| crystal | space group | case | method | result | measured |
|---|---|---|---|---|---|
| Mg2Ge3O8 | P4332 | temperature: 300 | r²SCAN | phonon thermal conductivity κph in the direction where it is highest, from the Boltzmann equation with r2SCAN at room temperature 12.23 W/m·K; r2SCAN-BTE orientationally averaged lattice thermal conductivity at room temperature in the isotopically pure limit 12.37 W/m·K; four-phonon (4ph) share of scattering among the phonons responsible for heat transport at room temperature from the Peierls–Boltzmann equation in r2SCAN 2.4 %; κ-weighted median phonon MFP (r2SCAN, BTE, 300 K) 143.6 nm; BTE-calculated LTC along the a axis at room temperature using r2SCAN 12.23 W/m·K; lattice thermal conductivity along the b axis at room temperature (BTE, r2SCAN) 12.23 W/m·K | - |
| ReMnF6 | R-3 | - | r²SCAN+U | rigidity modulus 18 GPa; Young's modulus 41 GPa | - |
| ZnMg3Se4(100) slab | Pmn21 | - | r²SCAN | E_surf 0.5 J/m^2 | - |
| zinc-blende InP | F-43m | - | Slack's formula on r²SCAN's elastic constants | lattice thermal conductivity at room temperature from the Slack model 13.6 W/m·K | thermal conductivity = 68 W/(m K) (cubic, 300 K) |